First-principles data

Ba2Ca2Sn2As3P (space group Cm)
functional: HSE06 hybrid DFT
average distance from As to its 3 nearest neighbors: 2.851 Å
average distance from P to its 3 nearest neighbors: 2.748 Å